First-principles data

[DFT-r2SCAN] interstitial F near the interface of amorphous Al2O3 on amorphous InGaZnO4, 6.3 Å into the amorphous InGaZnO4 from interface 2, bonded to 2 In at charge +1, bonded to 2 In + 1 Zn at charge -1 (remark: one site in one model; a metastable level in HSE06; involves a charge at which the stack's own anions bond to each other; the same calculation in HSE06 missed its lab check): thermodynamic transition level ε(+1/0) relative to the valence band maximum of amorphous InGaZnO4 = 0.81 eV
[r2SCAN ΔSCF on r2SCAN+rVV10 geometries] hydroxylated hexagonal La2O3(0001), with 10.0 OH per nm², surface O atom (bonded to 3 La, and to Hf of the adsorbate; 1.0 Å below the adsorbate-free surface's top heavy atom) beside the adsorbed product of the step O-Hf(C5H5)(NMe2)2* + H2O → O-Hf(C5H5)(NMe2)(OH)* + HNMe2 (earlier: HfCp(NMe2)3 binds at O-H and loses NMe2 as HNMe2), coverage 0.83 per nm² (remark: its lab check passed, but had no case like this; one of several forms of this termination; the surface is metastable, as it has a lower form; the substrate's O line converged slowly; the product may have lower forms; a little less sure, as it converged slowly): O 1s chemical shift referenced to the substrate's own O 1s line = 0.54 eV, final-state (screening) contribution to the O 1s binding energy shift from the substrate line = 0.31 eV
[r2SCAN+rVV10] NH2/H-terminated AlN(10-10) (one NH2 on each surface Al, one H on each surface N), band of the rock of NH2 bonded to Hf (the lower in wavenumber of 2 such; 2 modes per cell) at the reacting site before the step N-H* + N-Hf(NH2)3* → (N)2Hf(NH2)2* + NH3 (earlier: HfCl4 binds at N-H and loses Cl as HCl, then NH3 replaces the grafted group's Cl with NH2, releasing HCl (three times)), computational cell 0.9 nm² in area (remark: less sure, as it couples to atoms that were held): contribution of the assigned motion to the band = 28 %
[transition-state theory with Eckart tunneling on PBE0-D3(BJ)//ωB97X-D3(BJ)] the gas-phase insertion RhCl3 + GeH2 → Rh(GeH2Cl)Cl2 (remark: the same calculation in ωB97M-V missed its lab check on rates; in ωB97M-V at 300 °C it's limited by collisions, so only an upper bound; a ground state's spin is unsure; needs a change of spin, so may be far slower; overstated, as the saddle lies below the reactants; may be far slower at low pressure): log10(k_∞/cm³ molecule⁻¹ s⁻¹) at 100 °C on the singlet surface = -9.5, log10(k_∞/cm³ molecule⁻¹ s⁻¹) at 200 °C on the singlet surface = -9.5, log10(k_∞/cm³ molecule⁻¹ s⁻¹) at 300 °C on the singlet surface = -9.4, log10(k_∞/cm³ molecule⁻¹ s⁻¹) at 400 °C on the singlet surface = -9.4
[DD-PBE0 on HSE06 geometries] GaN (gallium mononitride), Rh(i), charge +1, spin 1, about C3v symmetry, nucleus: Ga with 4 N at 1.94 to 1.96 Å, 3.95 Å from the atom with the most spin, mean of 3 alike (remark: the isotropic part lacks core polarization): A_iso(⁶⁹Ga) = 23.4 MHz, dipolar hyperfine coupling T(⁶⁹Ga) (A∥ = A_iso + 2T) = 2.36 MHz
[r2SCAN+rVV10//rev-vdW-DF2] decomposition of *HCOOH to *HCO and *OH on C6H6-modified Mo(321) (C6H6 coverage 1.2 nm⁻²), slab area 1.67 × 10⁻¹⁴ cm² per cell (remark: the same calculation in rev-vdW-DF2 missed its lab check on clean surfaces' barriers): activation energy from the adsorbed reactant = 0.28 eV, reverse activation barrier from the separately adsorbed products = 2.11 eV
[LAK on r2SCAN geometries] amorphous 2:1:3 indium-gallium-zinc oxide, In atom (bonded to 5 O; to 6 O without the defect; 2.32 Å from the defect) at an O vacancy (charge +2; the missing O was bonded to 2 In and 2 Zn; nearest metals Zn at 2.1 Å, In at 2.3 Å, In at 2.3 Å, Zn at 2.4 Å and Zn at 3.5 Å) (remark: such values missed their lab check, which had only other elements; a learned potential made the glass): ¹¹⁵In quadrupolar coupling constant C_Q = 276 MHz
[DFT-HSE06] monoclinic ZrO2 (P21/c), Cl on O's site next to interstitial F, charge -1, spin 1/2, on the O site with 3 Zr at a mean 2.09 Å, about C1 symmetry, nucleus: Zr with 7 O at 2.04 to 2.35 Å and 1 Cl at 3.26 Å, 4.01 Å from the atom with the most spin (remark: hardly checked against measurements for such a metal; the orbital term is left out, and may be large; the isotropic part lacks core polarization): ⁹¹Zr anisotropic hyperfine coupling constant b (A∥ = a + 2b) = 0.84 MHz
[r2SCAN+rVV10] hydroxylated monoclinic HfO2(-111), with 2.3 terminal OH and 2.3 bridging OH per nm², reaction O-H* + O-ZrCl3* → (O)2ZrCl2* + HCl (later ligand exchange; following O-H* + ZrCl4 → O-ZrCl3* + HCl; the grafted Zr is bonded to two O and one OH of the surface), simulation box cross-sectional area: 1.31 nm2 (remark: charges from the smooth valence density): net charge on the reacting Hf atom from Bader analysis of the transition state = 2.61 e, net charge on the reacting O atom from Bader analysis of the transition state = -1.32 e, net charge on the reacting H atom from Bader analysis of the transition state = 0.41 e, net charge on the reacting Zr atom from Bader analysis of the transition state = 2.46 e, net charge on the reacting Cl atom from Bader analysis of the transition state = -0.42 e
[r2SCAN+rVV10] bare wurtzite ZnO(10-10), surface O atom (bonded to H and 3 Zn; level with the adsorbate-free surface's top heavy atom) beside reacted acetic acid (split into C2H3O2 (on Zn) and H (on O)), coverage 0.75 per nm² (remark: other products may be lower): oxygen–hydrogen bond length = 0.96 Å, d_min(O–Zn) = 2.02 Å, longest O-Zn bond distance = 2.07 Å
[rev-vdW-DF2] Ta2 cluster adsorbed on monolayer MoSe2, unreacted with the surface (remark: the same calculation in r2SCAN+rVV10 missed its lab check; rests on an intact structure that is metastable against reacting with the surface; the flat form isn't level): ΔE(upright or heaped − flat-lying) = 1.04 eV
[PBEsol on HSE06 geometries] sapphire (aluminum(III) oxide), Co(i), charge +2, spin 3/2, about Ci symmetry, nucleus: Co with 6 O at 1.98 to 1.99 Å and 2 Al at 2.25 Å, part of the defect and with the most spin (remark: transition-metal guests' couplings missed their lab check; the orbital term is left out, and may be large): one-third of the trace of the ⁵⁹Co hyperfine tensor = -135 MHz, axial part (A_∥ − A_iso)/2 of the ⁵⁹Co hyperfine coupling = -45.1 MHz
[r2SCAN+rVV10//rev-vdW-DF2] Co(CO)3(NO)* on Si-terminated CoSi2(111) precovered by N(CH3)2* at 2.7 nm⁻², slab area 1.12 × 10⁻¹⁴ cm² per cell (remark: the same calculation in rev-vdW-DF2 missed its lab check on clean surfaces): adsorption energy E_ads (negative = bound) = -0.68 eV, coverage-induced change in adsorption energy from the clean surface (positive if weaker) = -0.22 eV
[r2SCAN+rVV10//rev-vdW-DF2] the reaction Ir(CH2CHCH2)3* + O* → Ir(CH2CHCH2)2(CH2CHCH)* + OH* on Ir(111) precovered with 5.0 O per nm², 1.61 nm² cell (remark: the same calculation in rev-vdW-DF2 missed its lab check on clean surfaces' barriers; the barrier may be too high, as the path starts above the reactants' lowest state): activation barrier with respect to the separately adsorbed reactants = 1.33 eV
[DFT-PBEsol] α-cristobalite SiO2(101) with 4.9 single silanols per nm², band of the torsion of OH bonded to Si (one mode per cell) at the reacting site after the step Hf-O-H* + SiMe3(NMe2) → Hf-O-SiMe3* + HNMe2 (earlier: HfCl4 binds at O-H and loses Cl as HCl, then H2O replaces the grafted group's Cl with OH, releasing HCl (three times)), 1.6 nm² cell (remark: not checked against measurements; another conformer than in r2SCAN+rVV10; a dipole slope is far from the other methods'; the product may have lower forms; rough, from few k-points): in-plane IR intensity per cell (x + y) = 150 km/mol
[DFT-HSE06] HfZrO4 (hafnium zirconate) (Pc), V(O)-Sc(Hf) associate, on the O sublattice with 2 Hf and 2 Zr neighbours, average bond length 2.19 Å, total magnetization 1 μB for q = -2 and 0 μB for q = -3, in a metastable structure at q = -3 (remark: the pair isn't bound at some charges; the host also self-traps holes; such values missed their lab check): luminescence band width at 0 K for capture of a hole by the defect with charge -3 = 0.47 eV
[rev-vdW-DF2] subsurface interstitial O under the Si-terminated C49-TiSi2(021) surface, axes a < c < b, 1.2 O atoms/nm², most stable site 2.37 to 4.73 Å deep (remark: the real surface would probably be partly covered by its own adatoms): maximum relaxation distance of any host atom = 0.37 Å, deformation energy E_def of the host lattice = 0.93 eV
[transition-state theory on HSE06-D3(BJ)//r2SCAN+rVV10 with a ωB97M-V cluster correction] NH2/NH-terminated β-Si3N4(0001) (6.0 and 6.0 nm⁻², respectively), reaction NH2* + aniline → NHPh* + NH3 (surface group's replacement), simulation box cross-sectional area: 1.50 nm2 (remark: not checked against measurements): common logarithm of the rate coefficient in s⁻¹ for reaction from the adsorbed state at T = 100 °C = -17.1, common logarithm of the rate coefficient in s⁻¹ for reaction from the adsorbed state at T = 200 °C = -10.9, common logarithm of the rate coefficient in s⁻¹ for reaction from the adsorbed state at T = 300 °C = -6.8, common logarithm of the rate coefficient in s⁻¹ for reaction from the adsorbed state at T = 400 °C = -4.0
[DFT-PBEsol] polar orthorhombic (Pca21) Hf0.5Zr0.5O2 with Y on 6.25% of the cation sites and H on 3.12% of the anion sites, stress-free, one quasi-random Hf15Zr15Y2O62H2 cell: direction-averaged clamped-strain static permittivity = 23.9, static dielectric constant along the long a axis at fixed strain = 20.8, clamped static relative permittivity along b = 25.7, static k value along the polar c axis at fixed strain = 25.3
[LAK on r2SCAN geometries] indium zinc oxide (amorphous, 2 In per 1 Zn), In atom (bonded to 6 O at 2.08 to 2.51 Å), defect-free quenched configuration #6 (remark: such values missed their lab check, which had only other elements; a learned potential made the glass): ¹¹⁵In quadrupolar coupling constant C_Q = -305 MHz
[transition-state theory on r2SCAN+rVV10 with PBEsol's prefactor] isolated In adatom on Pt(111) at an A step (square microfacet) (remark: this method missed its lab check on barriers; the slab's magnetism may be an artefact): terrace hopping rate per path at 25 °C = 1.7e+10 s⁻¹, terrace hopping rate per path at 100 °C = 4e+10 s⁻¹
[HSE06 on r2SCAN geometries] InGaZnO4 in a low-density amorphous state at 4.75 g/cm³, metal atom (of those within 4 Å) whose 1s level changes most at an O vacancy (charge +2) (remark: such values missed their lab check, which had only other elements; a learned potential made the glass; some sites aren't minima in HSE06; some sites include a lasting rearrangement of the glass): average absolute ¹¹⁵In quadrupole coupling constant C_Q over 14 sites occupied by In = 353 MHz, min. absolute ¹¹⁵In QCC (C_Q, 14 In sites) = 186 MHz, ¹¹⁵In quadrupole coupling e²qQ/h (C_Q), largest magnitude among 14 sites occupied by In = 646 MHz, variability (1 SD) in the magnitude of the ¹¹⁵In QCC (C_Q) across 14 In-occupied sites = 124 MHz, site-averaged magnitude of C_Q for ¹¹⁵In coordinated to 5 O (4 sites) = 234 MHz
[LAK on r2SCAN geometries] amorphous In-Ga oxide (In:Ga = 3:1), O atom (bonded to 4 In; to 3 In and 1 Ga without the defect; 3.54 Å from the defect) at interstitial H (charge -1; as a hydroxyl; nearest metals Ga at 2.3 Å, In at 2.4 Å, Ga at 2.6 Å, In at 2.6 Å and In at 3.4 Å) (remark: such values missed their lab check; a learned potential made the glass; it may ionize in a larger cell; metals trap two of the electrons, and in HSE06 such forms are almost never as stable as charge +1): C_Q (e²qQ/h) of ¹⁷O = -2.57 MHz
[r2SCAN+rVV10] amorphous SiOₓ with x = 1.5 (modelled as Si44O66), reaction Si-O + H2 → Si-H + H-O of one molecule with one Si-O bond, at one 1.62 Å bond picked as typical, with the attacked Si bonded to 3 O and 1 Si, and the leaving O to 2 Si at an angle of 148° to the bond, before the molecule comes (remark: the glass is a bond-switching model): Bader charge on the attacked Si atom = 2.52 e, net Bader charge on the departing O = -1.63 e